r2SCAN+rVV10 run on InMe3 adsorbed on chlorinated monoclinic HfO2(-111), with 2.3 terminal Cl and 6.9 bridging Cl per nm², intact molecule, surface coverage 0.76 nm^-2 (remark: at best metastable, as a reacted form is lower in r2SCAN+rVV10) finished: shortest bond length between an In atom of the adsorbate and an Cl atom of the surface = 2.90 Å, largest adsorption-induced change in In-C bond length = 0.014 Å